Calculated properties

tantalum molybdenum nitride TaMoN2 (P-3m1, no. 164), (10-10) surface, 5.0 Å film by DFT-PBE (remark: doubtful) → electronic DOS in a window of about ±0.2 eV centered on the Fermi energy 0.349 states/eV per atom
intermetallic WMo6(110) slab (C2/m, no. 12), 8.7 Å film by DFT-PBE → surface energy γ 3.0 J/m2
cobalt platinum germanide CoPtGe2 (Pmn2_1, no. 31), (100) surface, 7.2 Å film by DFT-PBE → theoretical E_g 0.0 eV
periclase (magnesium monoxide), neutral oxygen self-interstitial, 54-atom cell, Mg-rich by DFT-PBEsol → formation energy 8.1 eV
tin silicide Sn7Si5 (P3m1, no. 156), aluminum-for-tin substitution (site 6 of 7), 14.3% Al by MS2 → electronic DOS in a window of about ±0.4 eV centered on the Fermi energy 0.176 states/eV per atom
In2GaSb3 (I-4m2), (100) surface, 4.5 Å film by DFT-PBEsol → surface energy γ 0.4 J/m2
trichromium silicide (Cr3Si) (Fm-3m, no. 225), (110) surface, 8.0 Å film by DFT-r2SCAN (remark: doubtful) → electronic DOS in a window of about ±0.2 eV centered on the Fermi energy 0.649 states/eV per atom, spin polarization P close to the Fermi level -14.36 %, maximum site-projected spin moment 2.751 μ_B
Pd2InSb (Pmn21) by PET-OMat-S (machine-learned potential) → G_Hill 24.11 GPa, VRH Young's modulus 66.45 GPa, VRH Poisson's ratio 0.378, polycrystalline P-wave velocity 3.632 km s⁻¹, transverse acoustic velocity v_T in polycrystalline form 1.608 km s⁻¹, Debye temperature Θ_D from the average sound velocity 199.0 K
O3-NaCoO2 (R-3m), neutral Na vacancy, 28-atom cell by DFT-PBE → total spin moment m_s of the cell 0.999 μ_B, maximum site-projected spin moment 0.129 μ_B
intermetallic Ag3CuSn2(010) slab (Immm, no. 71), 6.3 Å film by DFT-PBEsol → surface energy γ 0.8 J/m2
hafnium zirconium tin oxide HfZr2SnO8 (I-4, no. 82) by DFT-PBEsol (remark: doubtful: the cell and its end members may not have kept one structure) → alloy formation enthalpy from the I41/a parent compounds HfZrO4 and ZrSnO4 -0.294 meV/atom
hexagonal-diamond Ge (P63/mmc), (0001) surface, 13.2 Å film, hydrogen-capped by HSE03 → theoretical minimum direct energy gap 0.618 eV